Simulation summary

1. tin(II) oxysulfate (Sn$_2$O(SO$_4$)) (P$\bar{4}$2$_1$c): r2SCAN conduction-band Fröhlich electron–phonon coupling constant 9.12, α$_h$ 6.82, mean longitudinal optical phonon energy 39 meV
2. BiScS$_3$ (R3c): r2SCAN conduction-band Fröhlich electron–phonon coupling constant 1.91, conduction-band polaron binding energy 64 meV, α$_h$ 1.89, polaron binding energy E$_p$ (holes) 64 meV, polaron mass for holes 1.6 m0, mean longitudinal optical phonon energy 33 meV
3. In2Si2O7 (C2/m): r2SCAN conduction-band Fröhlich electron–phonon coupling constant 1.80, conduction-band polaron binding energy 124 meV, e⁻ polaron eff. mass 0.54 m0, mean longitudinal optical phonon energy 67 meV
4. Ag5(AsO4)Se (P4/nmm): r2SCAN conduction-band Fröhlich electron–phonon coupling constant 1.00, conduction-band polaron binding energy 22 meV, e⁻ polaron eff. mass 0.25 m0, α$_h$ 2.11, polaron binding energy E$_p$ (holes) 47 meV, polaron mass for holes 1.2 m0
5. spinel Y$_2$CdS$_4$: r²SCAN+rVV10 and r²SCAN conduction-band Fröhlich electron–phonon coupling constant 1.02, conduction-band polaron binding energy 39 meV, e⁻ polaron eff. mass 0.32 m0, α$_h$ 1.97, polaron binding energy E$_p$ (holes) 76 meV, polaron mass for holes 1.7 m0
6. tetragonal zircon bismuth vanadate: r2SCAN conduction-band Fröhlich electron–phonon coupling constant 4.69, conduction-band polaron binding energy 239 meV, α$_h$ 2.95, polaron binding energy E$_p$ (holes) 147 meV, polaron mass for holes 1.7 m0, mean longitudinal optical phonon energy 49 meV
7. Rb3PO4 (Pnma): r2SCAN conduction-band Fröhlich electron–phonon coupling constant 3.93, conduction-band polaron binding energy 146 meV, e⁻ polaron eff. mass 1.3 m0, mean longitudinal optical phonon energy 35 meV
8. actinium bromide (AcBr$_3$) (P6$_3$/m): r²SCAN+rVV10 and r²SCAN conduction-band Fröhlich electron–phonon coupling constant 3.17, conduction-band polaron binding energy 66 meV, e⁻ polaron eff. mass 1.4 m0, mean longitudinal optical phonon energy 20 meV